[DFT-r2SCAN] B2 TmMg (space group Pm-3m): mean Bader atomic volume of thulium = 25.6 Å³, mean Bader atomic volume of magnesium = 27.0 Å³
[DFT-r2SCAN] TaNb12Sb3 (space group Pmmm): mean Bader atomic volume of tantalum = 19.6 Å³, mean Bader atomic volume of niobium = 17.1 Å³, mean Bader atomic volume of antimony = 23.5 Å³
[DFT-r2SCAN] Ca4P2O (space group I4/mmm): mean Bader atomic volume of calcium = 13.8 Å³, mean Bader atomic volume of phosphorus = 40.8 Å³, mean Bader atomic volume of oxygen = 14.6 Å³
[r2SCAN+rVV10] CsRbPtS2 (space group Imm2): mean Bader atomic volume of cesium = 32.9 Å³, mean Bader atomic volume of rubidium = 26.8 Å³, mean Bader atomic volume of platinum = 23.5 Å³, mean Bader atomic volume of sulfur = 26.4 Å³
[DFT-r2SCAN] tetragonal YMn2Si2C (space group P4/mmm): mean Bader atomic volume of yttrium = 14.2 Å³, mean Bader atomic volume of manganese = 10.5 Å³, mean Bader atomic volume of silicon = 18.1 Å³, mean Bader atomic volume of carbon = 11.1 Å³
[DFT-r2SCAN] PdCu2Zn5 (space group I4/mmm): mean Bader atomic volume of palladium = 17.6 Å³, mean Bader atomic volume of copper = 12.7 Å³, mean Bader atomic volume of zinc = 12.5 Å³
[DFT-r2SCAN] monoclinic BaPdF5 (space group C2/c): mean Bader atomic volume of barium = 23.2 Å³, mean Bader atomic volume of palladium = 12.4 Å³, mean Bader atomic volume of fluorine = 13.5 Å³
[DFT-r2SCAN] tetragonal Zr2Pd9In (space group I4mm): mean Bader atomic volume of zirconium = 12.4 Å³, mean Bader atomic volume of palladium = 16.9 Å³, mean Bader atomic volume of indium = 15.1 Å³